Simulation summary

| Compound | System | Functional | Remark | ⁷¹Ga quadrupole coupling constant (C_Q) [MHz] |
|---|---|---|---|---|
| low-density non-crystalline InGaZnO4 (mass density 5.53 g/cm³) | Ga atom (bonded to 4 O; 2.93 Å from the defect) at interstitial H (charge +1; as a hydroxyl; nearest metals Ga at 2.3 Å, Zn at 2.6 Å, Zn at 2.7 Å, Ga at 2.9 Å and In at 3.1 Å) | HSE06 on r2SCAN geometries | such values missed their lab check; a learned potential made the glass; the sign means little, as η is near 1 | -11.1 |